Simulation summary

## Y5Te4I (I4/m), temperature: 300
Boltzmann equation in r2SCAN+rVV10 results
average phonon linewidth-to-frequency ratio at 300 K from the Boltzmann transport equation with r2SCAN: 5.80 %
relative coherence contribution to the lattice thermal conductivity at 300 K (BTE, r2SCAN): 14.70 %

## GdAuTe2 (P-421m)
Boltzmann equation in r2SCAN+rVV10 results
average phonon linewidth-to-frequency ratio at 300 K from the Boltzmann transport equation with r2SCAN: 17.38 %

## lanarkite (monobasic lead sulfate)
Boltzmann equation in r2SCAN results
average phonon linewidth-to-frequency ratio at 300 K from the Boltzmann transport equation with r2SCAN: 23.65 %

## Mn5PdS8 (C2/m), temperature: 300
Boltzmann equation in r2SCAN results
average phonon linewidth-to-frequency ratio at 300 K from the Boltzmann transport equation with r2SCAN: 1.91 %
relative coherence contribution to the lattice thermal conductivity at 300 K (BTE, r2SCAN): 5.37 %

## Ag2CuSbSe4 (I-4), temperature: 300
Boltzmann equation in r2SCAN+rVV10 results
average phonon linewidth-to-frequency ratio at 300 K from the Boltzmann transport equation with r2SCAN: 12.70 %

## TlDy3Te2 (C2/m), temperature: 300
Boltzmann equation in r2SCAN results
average phonon linewidth-to-frequency ratio at 300 K from the Boltzmann transport equation with r2SCAN: 0.63 %
relative coherence contribution to the lattice thermal conductivity at 300 K (BTE, r2SCAN): 3.12 %

## ZrSnTe4 (Cmc21)
Boltzmann equation in r2SCAN+rVV10 results
average phonon linewidth-to-frequency ratio at 300 K from the Boltzmann transport equation with r2SCAN: 1.70 %

## pyrophanite (manganese titanate) (R-3), temperature: 300
Boltzmann equation in r2SCAN results
average phonon linewidth-to-frequency ratio at 300 K from the Boltzmann transport equation with r2SCAN: 2.55 %
relative coherence contribution to the lattice thermal conductivity at 300 K (BTE, r2SCAN): 6.26 %